First-principles data

Compound  Space group  Case  Theory  Remark  Result
underdense amorphous InGaZnO4 of density 4.75 g/cm³  -  In atom (bonded to 5 O; 3.12 Å from the defect) at interstitial H (charge +1; as a hydroxyl; nearest metals Zn at 2.3 Å, Zn at 2.4 Å, In at 2.6 Å, Zn at 2.7 Å and Ga at 2.9 Å)  LAK on r2SCAN geometries  such values missed their lab check, which had only other elements; a learned potential made the glass  quadrupole coupling C_Q of ¹¹⁵In 332 MHz
gas-phase reaction Hf(OMe)4(NH2Me) → Hf(OMe)4 + MeNH2  -  -  a collision-limit estimate on ωB97M(2)//PBE0-D3(BJ)  not checked against measurements  log10 of an upper bound on the high-pressure rate constant in s⁻¹ (200 °C) 9.4; log10 of an upper bound on the high-pressure rate constant in s⁻¹ (300 °C) 10.8; log10 of an upper bound on the high-pressure rate constant in s⁻¹ (400 °C) 11.7
TiSi2(131) surface step SiBr3Cl(ad) → SiBr3(ad) + Cl(ad) (Strukturbericht C54, Si/Ti-terminated, cell edges a < b < c)  -  -  optB88-vdW//rev-vdW-DF2  the same calculation in rev-vdW-DF2 missed its lab check; it probably has a faster way to split; only an estimate, as no saddle converged; a reactant or product has no intact minimum  energy of the transition state relative to the gas-phase reactant -1.27 eV
cubic Cu  #225  Ti_Cu center  DFT (r2SCAN)  not checked against measurements  solution energy (against bulk Ti) 0.16 eV